Calculated properties

The (0001) face of K$_{2}$NbCl$_{6}$ (potassium hexachloroniobate(IV)) (space group #164) (11.3 Å thick) was studied in HISS+SOC (remark: doubtful: it includes the strain energy of another functional's geometry), where its surface energy per unit area equals 0.03 J/m2.
Ga$_{3}$RhIr$_{2}$Mg$_{3}$(10$\bar{1}$0) surface (space group #189) (6.3 Å thick) was studied in PBEsol, where its surface energy per unit area equals 1.71 J/m2.
Within PET-OMAD-S (machine-learned potential), Sn$_{3}$Pd$_{2}$Ca$_{3}$(010) surface (space group #12) (6.9 Å thick) is found to have a surface energy per unit area of 1.03 J/m2.
Within HSE06, the (010) surface of K2CaSn2S4 (space group C2/m) (8.1 Å film) is found to have a surface energy per unit area of 0.35 J/m2.
Within HISS+SOC, the (110) surface of Zr3Au (space group P4/mmm) (11.3 Å film) (remark: doubtful: it includes the strain energy of another functional's geometry) is found to have a surface energy per unit area of 1.69 J/m2.
Within HSE06, HgBeS$_{2}$(110) surface (space group #122) (7.7 Å thick) is found to have a surface energy per unit area of 0.35 J/m2.
The (101) surface of YMn2Ga4 (space group I4/mmm) (4.0 Å film) was studied in r2SCAN, where its surface energy per unit area equals 1.03 J/m2.
Within PBEsol, the (100) surface of RuCoNi (space group C2/m) (5.2 Å film) is found to have a surface energy per unit area of 2.78 J/m2.
Within HSE06, PtSc$_{6}$Se$_{5}$(010) surface (space group #12) (11.5 Å thick) (remark: doubtful: it includes the strain energy of another functional's geometry) is found to have a surface energy per unit area of 0.76 J/m2.
The (010) surface of Nb5Cr (space group Cmmm) (13.4 Å film) was studied in PBEsol, where its surface energy per unit area equals 2.29 J/m2.
Within PET-MAD-S 1.6 (machine-learned potential), SnPb$_{2}$SeTe$_{2}$(11$\bar{2}$0) surface (space group #156) (11.1 Å thick) is found to have a surface energy per unit area of 0.38 J/m2.
Within LDA, the (001) surface of ScHfAg (space group Pnma) (18.1 Å film) (remark: doubtful: it includes the strain energy of another functional's geometry) is found to have a surface energy per unit area of 2.46 J/m2.
rutile vanadium dioxide(110) surface (space group #136) (6.4 Å thick) was studied in r2SCAN+D3(BJ)-ATM, where its surface energy per unit area equals 0.46 J/m2.
In$_{2}$GeSTe$_{2}$(110) surface (space group #107) (11.8 Å thick) was studied in PBEsol, where its surface energy per unit area equals 0.20 J/m2.
PdSrP(11$\bar{2}$0) surface (space group #194) (10.2 Å thick) was studied in PET-MAD-S 1.6 (machine-learned potential), where its surface energy per unit area equals 1.10 J/m2.
Within PBEsol, NiRh$_{8}$(001) surface (space group #139) (3.8 Å thick) is found to have a surface energy per unit area of 2.78 J/m2.